First-principles data

[harmonic transition-state theory on r2SCAN+rVV10//rev-vdW-DF2] cyclo[C(C(CH2)2)CH(O)CHC(C)CHCH]* + O* → cyclo[C(C(CH)(CH2))CH(O)CHC(C)CHCH]* + OH* on Ru(0001) (remark: the same calculation in rev-vdW-DF2 missed its lab check on barriers): log10 of the forward rate constant in s⁻¹ (200 °C, per site at unit coverages) = -7.2, log10 of the forward rate constant in s⁻¹ (300 °C, per site at unit coverages) = -3.6, log10 of the forward rate constant in s⁻¹ (400 °C, per site at unit coverages) = -1.1, log10 of the backward rate constant in s⁻¹ (300 °C, per site at unit coverages) = 4.2
[harmonic transition-state theory on optB88-vdW//rev-vdW-DF2] bond scission of adsorbed AlHCl2 that gives AlCl2* and H* on molybdenum (110) (remark: the same calculation in rev-vdW-DF2 missed its lab check on barriers): log10 of the forward rate constant in s⁻¹ (200 °C) = 12.4, log10 of the forward rate constant in s⁻¹ (300 °C) = 12.6, log10 of the forward rate constant in s⁻¹ (400 °C) = 12.7, log10 of the backward rate constant in s⁻¹ (300 °C, per site at unit coverages) = 10.9, log10 of the reaction probability per collision from the gas (300 °C) = 0.0
[harmonic transition-state theory on rev-vdW-DF2] hydrogen loss from adsorbed MoO(OH) (MoO(OH)* → MoO2* + H*) on the Mo/Si-terminated (110) slab of tetragonal MoSi2 (remark: this method missed its lab check on barriers): log10 of the forward rate constant in s⁻¹ (200 °C) = 4.5, log10 of the forward rate constant in s⁻¹ (300 °C) = 5.9, log10 of the forward rate constant in s⁻¹ (400 °C) = 6.8, log10 of the backward rate constant in s⁻¹ (300 °C, per site at unit coverages) = 3.7
[harmonic transition-state theory on r2SCAN+rVV10//rev-vdW-DF2] c-[C(CHCH)CHCHCHCH]* + O* → c-[C(CHCH)CCHCHCH]* + OH* on Ir(211) (remark: the same calculation in rev-vdW-DF2 missed its lab check on barriers): log10 of the forward rate constant in s⁻¹ (200 °C, per site at unit coverages) = -6.8, log10 of the forward rate constant in s⁻¹ (300 °C, per site at unit coverages) = -3.3, log10 of the forward rate constant in s⁻¹ (400 °C, per site at unit coverages) = -0.8, log10 of the backward rate constant in s⁻¹ (300 °C, per site at unit coverages) = -5.0
[harmonic transition-state theory on optB88-vdW//rev-vdW-DF2] reaction RhO(EtCp)* → Rh(EtCp)* + O* on Rh(111) (remark: the same calculation in rev-vdW-DF2 missed its lab check on barriers): log10 of the forward rate constant in s⁻¹ (200 °C) = 11.5, log10 of the forward rate constant in s⁻¹ (300 °C) = 11.8, log10 of the forward rate constant in s⁻¹ (400 °C) = 12.0, log10 of the backward rate constant in s⁻¹ (300 °C, per site at unit coverages) = 9.4